ordered CaMgGe$_{0.5}$Si$_{0.5}$ in P4mm, no. 99, Ca-on-Mg antisite (Ca$_{\mathrm{Mg}}$), optimal growth conditions for forming the defect
functional: r²SCAN with HSE06 band edges
ΔE$_f$(q = 0) with the Fermi energy at the VBM: 0.66 eV

calcite-type nickelous carbonate, (10$\bar{1}$0) facet, O termination above NiCO, from the bulk band edges
functional: r²SCAN+U
electron affinity (EA): 3.30 eV

Li2MgSi in P-43m, Al on Si's site
functional: r²SCAN with HSE06 band edges
charge-state transition level (−1/0) referenced to the VBM: 0.01 eV
charge-state transition level (−1/0) under the CBM: 0.49 eV

NaNdO$_4$Ti in P4/nmm, no. 129, vacant O site (Va$_{\mathrm{O}}$), 2c site at fractional coordinates (0.25, 0.25, 0.91), growth optimized for forming this defect
functional: r²SCAN with HSE06 band edges
remark: The perfect crystal gains by a distortion that a defect or a carrier set off in another calculation, so it is probably unstable at 0 K, and these numbers are for the undistorted form
ΔE$_f$(q = +2) with the Fermi energy at the VBM: -6.05 eV
ΔE$_f$(q = +1) with the Fermi energy at the VBM: -2.50 eV
ΔE$_f$(q = 0) with the Fermi energy at the VBM: 1.25 eV

AgZnVO4 in I-4, Nd on Ag's site
functional: r²SCAN with HSE06 band edges
remark: further charges may be stable; 4f levels left out
charge-state transition level (+1/+2) referenced to the VBM: 2.30 eV
charge-state transition level (+1/+2) under the CBM: 1.46 eV
charge-state transition level (0/+1) referenced to the VBM: 2.79 eV
charge-state transition level (0/+1) under the CBM: 0.98 eV

Pd$_2$Ge$_{0.238}$As$_{0.762}$ in P$\bar{6}$2m, no. 189, random alloy
functional: r2SCAN meta-GGA
average Pd–Ge nearest-neighbor distance: 2.60 Å
average Pd–As nearest-neighbor distance: 2.63 Å

Ag$_{0.9}$Cu$_{0.1}$GaTe$_2$ in I$\bar{4}$2d, no. 122, random alloy
functional: r²SCAN+rVV10
mixing energy: 2.5 meV/atom
interaction parameter Ω: 0.111 eV per shared site
density: 5.97 g cm⁻³
(V − V$_{Vegard}$)/V$_{Vegard}$: 0.0 %

InIr$_2$Nb$_2$Sb in I$\bar{4}$2d, no. 122, (101) facet, a half layer of Ir termination above NbSb
functional: r2SCAN meta-GGA
specific surface energy: 2.29 J/m^2

ordered In$_{0.75}$Al$_{0.25}$As in P$\bar{4}$3m, no. 215, neutral vacant As site (Va$_{\mathrm{As}}$), arsenic-rich environment
functional: r²SCAN+rVV10
defect formation energy without geometry optimisation: 3.43 eV

Ag2P3 in C2/m, Ge on P's site, site 4i at 0.32 0 0.03
functional: r²SCAN with HSE06 band edges
charge-state transition level (−1/0) referenced to the VBM: 0.03 eV
charge-state transition level (−1/0) under the CBM: 0.99 eV

BaUO$_4$ (barium monouranate) in Pbcm, no. 57, (001) facet, BaO termination above O, from the bulk band edges
functional: r2SCAN meta-GGA
electron affinity (EA): 1.94 eV

TiV2O4 in Fd-3m, (100) surface, ending in Ti over V2O4, from the bulk band edges
functional: r²SCAN+U
electron affinity (EA): 2.20 eV